DFT results

the reaction Rh(EtCp)(CO)2(g) + 7 O2(g) → Rh(s) + 7 CO2(g) + 2 CO(g) + 9/2 H2(g) / optB88-vdW//rev-vdW-DF2 (remark: this method missed its lab check, putting depositions too far uphill) / electronic reaction energy -26.07 eV / reaction free energy with each gas at 1 bar (200 °C) -29.88 eV / reaction free energy with each gas at 1 bar (300 °C) -30.52 eV / reaction free energy with each gas at 1 bar (400 °C) -31.18 eV
ordered Sc0.125Al0.875N (Cm), interstitial Ru atom (Ru(i)), ordered alloy / DD-RSH-CAM / distance from the Ru atom to its nearest neighbour, N (charge +4) 1.84 Å / distance from the Ru atom to its nearest neighbour, N (charge +3) 1.95 Å / distance from the Ru atom to its nearest neighbour, N (charge +2) 2.06 Å / distance from the Ru atom to its nearest neighbour, N (charge +1) 2.24 Å / distance from the Ru atom to its nearest neighbour, N (charge 0) 1.96 Å / distance from the Ru atom to its nearest neighbour, N (charge -1) 2.02 Å
amorphous InGaZnO4 of low density (4.75 g/cm³), O atom (bonded to 2 Ga and 1 Zn at 1.83 to 2.01 Å), defect-free, quenched sample 6 / r2SCAN meta-GGA (remark: such values missed their lab check; a learned potential made the glass) / quadrupole coupling C_Q of ¹⁷O 5.85 MHz / field-gradient asymmetry η 0.56
amorphous In-Ga-Zn oxide (In:Ga:Zn = 1:2:1), O atom (bonded to 2 Ga and 1 Zn; 2.88 Å from the defect) at an O vacancy holding one H (charge +1; as H on metal; the missing O was bonded to 1 In, 1 Ga and 1 Zn; nearest metals Ga at 1.7 Å, Zn at 1.9 Å, In at 2.9 Å, Zn at 3.5 Å and Ga at 3.5 Å) / HSE06 on r2SCAN geometries (remark: such values missed their lab check; a learned potential made the glass; includes a lasting rearrangement of the glass) / quadrupole coupling C_Q of ¹⁷O 4.85 MHz
bare tetragonal SrTiO3(001), TiO2-ended, etch step *OH + *OH → *O + H2O(g) (H2O forming from OH and a neighbouring OH; once the site has reacted with 2 HF), 1.21 nm² cell / HSE06-D3(BJ)//r2SCAN+rVV10 (remark: not checked against measurements; the initial surface may have a lower form) / activation barrier 0.92 eV / reverse barrier (from the adsorbed products) 0.09 eV / overall barrier (largest rise from any state to a later one, desorption included) 1.38 eV
ligand redistribution TaF5(g) + Al(C2H5)3(g) → Ta(C2H5)F4(g) + Al(C2H5)2F(g) / ωB97M-V//ωB97X-D3(BJ) (remark: not checked against measurements) / reaction enthalpy at 298 K -43.1 kJ/mol / Gibbs energy of reaction at 100 °C and 1 bar -51.1 kJ/mol / Gibbs energy of reaction at 200 °C and 1 bar -53.4 kJ/mol / Gibbs energy of reaction at 300 °C and 1 bar -55.8 kJ/mol / Gibbs energy of reaction at 400 °C and 1 bar -58.2 kJ/mol
0.25 ML O(hcp)/Ru(0001) in the (2×2) phase, reaction H2 → H* + H* (on the surface's metal atoms), surface cell area 1.01 nm², p = 10 Pa / transition-state theory on rev-vdW-DF2//r2SCAN+rVV10 (remark: r2SCAN+rVV10 missed its lab check on barriers) / Arrhenius activation energy of the reaction from the adsorbed state (250 °C) 0.05 eV / log10 of the rate constant of the reaction from the adsorbed state in s⁻¹ (250 °C) 12.4 / log10 of the reverse rate constant in s⁻¹ (250 °C) 11.3 / log10 of the reaction probability per collision (250 °C) 0.0
the gas-phase reaction Sn(OtBu)4 + HF → SnF(OtBu)3 + tBuOH / transition-state theory on ωB97M(2)//PBE0-D3(BJ) (remark: not checked against measurements; the reactants first form a complex; the barrier from the reactants' complex may be much higher) / log10 of the rate per molecule in s⁻¹ under 100 Pa of the co-reactant (200 °C) 4.5 / log10 of the rate per molecule in s⁻¹ under 100 Pa of the co-reactant (300 °C) 4.2 / log10 of the rate per molecule in s⁻¹ under 100 Pa of the co-reactant (400 °C) 4.0
reaction 4/3 AlH3(N(CH3)3)(g) + MoBr4(g) → Mo(s) + 4/3 AlBr3(g) + 4/3 N(CH3)3(g) + 2 H2(g) / r2SCAN+rVV10//rev-vdW-DF2 (remark: this method missed its lab check, putting depositions too far uphill) / electronic reaction energy -2.90 eV / reaction free energy with each gas at 1 bar (200 °C) -4.26 eV / reaction free energy with each gas at 1 bar (300 °C) -4.53 eV / reaction free energy with each gas at 1 bar (400 °C) -4.79 eV
O vacancy near the interface of monoclinic HfO2 with its (001) face on amorphous SiO2, in monoclinic HfO2, 2.6 Å from interface 2, at a 4-Hf coordinated site / HSE06 hybrid DFT (remark: one site in one model) / net spin moment (charge state +1) 1 μB / shortest distance across the vacancy, Hf-Hf (charge state +1) 3.44 Å / largest Hirshfeld spin of one atom, on Hf (charge state +1) 0.21 μB
amorphous In-Ga-Zn oxide (In:Ga:Zn = 10:1:1), O atom (bonded to 3 In and 1 Zn; 3.50 Å from the defect) at interstitial H (charge -1; as a hydroxyl; nearest metals In at 2.6 Å, In at 2.6 Å, In at 2.6 Å, In at 2.7 Å and In at 3.4 Å) / LAK on r2SCAN geometries (remark: such values missed their lab check; a learned potential made the glass; it may ionize in a larger cell; metals trap two of the electrons, and in HSE06 such forms are almost never as stable as charge +1) / quadrupole coupling C_Q of ¹⁷O 1.77 MHz
polar orthorhombic (Pca21) ZrO2 with In on 6.25% of the cation sites and compensating vacancies on 1.56% of the O sites, (111) film at -2% biaxial strain, one quasi-random Zr30In2O63 cell, single domain, axis 1 the long one and 3 along the polarization as counted from fluorite / DFT-LDA (remark: not checked against measurements) / piezoelectric constant e33 -2.12 C/m² / piezoelectric constant e31 -0.73 C/m² / piezoelectric constant e32 -1.71 C/m² / piezoelectric constant e15 0.01 C/m² / piezoelectric constant e24 0.82 C/m²